PBEsol predicts that the (0001) surface of Mg3BN3 (P63/m) (8.9 Å film) has an E_vac − E_CBM of 2.96 eV.